Computed values

[HSE06 hybrid DFT] CuV4O11 [Cm]: computed lowest direct bandgap = 2.98 eV, mass per unit volume = 3.84 g/cc, energy relative to the most stable decomposition products = 60 meV atom⁻¹
[r2SCAN meta-GGA] T2-MgAl2C2: computed lowest direct bandgap = 3.39 eV
[HSE06 hybrid DFT] ZnInAsSe [R3m, #160]: computed lowest direct bandgap = 1.03 eV, computed fundamental gap including spin–orbit effects = 0.89 eV
[r2SCAN+rVV10] In2GeSe [I-42d, #122]: computed lowest direct bandgap = 0.22 eV